α-quartz SiO2, (Ge_Si–O_i) defect complex, charge +1, spin 1/2, about C1 symmetry, nucleus: Si with 4 O at 1.61 to 1.64 Å, 3.22 Å from the atom with the most spin by r2SCAN on HSE06 geometries (remark: the isotropic part lacks core polarization) → A_iso(²⁹Si) -0.41 MHz, ²⁹Si dipolar hyperfine coupling T (A∥ = a_iso + 2T) -0.37 MHz
GaEt3 adsorbed on hydroxylated α-Al2O3(0001), with 15.3 bridging OH per nm², coverage 0.73 per nm², intact by ωB97M-V//r2SCAN+rVV10 (remark: not checked against measurements) → adsorption energy, defined as E(adsorbate/surface) − E(surface) − E(free adsorbate) -1.33 eV
monoclinic HfO2 (P21/c), interstitial O, charge 0, on the O site with 3 Hf at 2.04 to 2.14 Å, atom: O with 1 O at 1.49 Å and 3 Hf at 2.18 to 2.46 Å, part of the defect by r2SCAN ΔSCF (remark: such values missed their lab check) → O 1s XPS chemical shift vs. the mean of all oxygen sites in the defect-free crystal 2.15 eV, initial-state term of ΔEB(O 1s) (reference: mean over O sites in the perfect lattice) 2.23 eV, screening contribution to the O 1s binding-energy shift vs. the oxygen site average in the pristine crystal -0.08 eV
glassy Hf2Si2O5N2, reaction Si-O + H2O → Si-OH + H-O of one molecule with one Si-O bond, at a representative 1.59 Å Si–O bond, attacked Si coordinated by 4 O, leaving O by 1 Si and 1 Hf, Si–O–Hf angle 129° by r2SCAN+rVV10 (remark: barely checked against measurements; a learned potential made the glass; other bonds change too; probably about 0.2 eV too low, to judge by coupled cluster on molecules; the search is unsure in glasses with a metal; includes the molecule's move from another atom, where it may react more easily; the attacked bond doesn't fully break) → barrier height from the molecule's lowest-energy configuration adjacent to the bond 1.42 eV
gas-phase addition Nb((CH3)3CN)(N(CH3)2)3 + H2 → NbH((CH3)3CNH)(N(CH3)2)3 by ωB97M-V//ωB97X-D3(BJ) → transmission coefficient κ (Eckart tunneling, highest TS, 100 °C) 5.6, transmission coefficient κ (Eckart tunneling, highest TS, 200 °C) 2.6, transmission coefficient κ (Eckart tunneling, highest TS, 300 °C) 1.9, transmission coefficient κ (Eckart tunneling, highest TS, 400 °C) 1.6
gas-phase reaction Hf(CH2SiMe3)Cl3 → HfCl3 + CH2SiMe3 by r2SCAN-D4//PBE0-D3(BJ) (remark: not checked against measurements) → bond-breaking enthalpy at 298 K 319.4 kJ mol⁻¹
4H-SiC, F_i, 4H polytype, charge -1, C3v symmetry, local vibrational mode: the highest of 2 found about its light atoms, mostly of atoms other than the defect's F by HSE06 at r2SCAN's lattice (remark: further local modes may be missing; may lie within the host's longitudinal optical band) → harmonic vibrational frequency 983 cm^-1
gas-phase dissociation GeCl2(OEt)⁺ → GeCl2 + OEt⁺ (rearranged) by ωB97M-V//ωB97X-D3(BJ) (remark: not checked against measurements) → dissociation energy (T = 0 K) -0.04 eV